First-principles data

Calculations on an O atom (bonded to 2 Ga and 1 Zn at 1.86 to 1.98 Å) in non-crystalline In–Ga–Zn oxide with [In]:[Ga]:[Zn] = 1:3:2 (no defects, quench #2) with HSE06 on r2SCAN geometries (remark: such values missed their lab check; a learned potential made the glass) yield a quadrupole coupling C_Q of ¹⁷O of 5.96 MHz.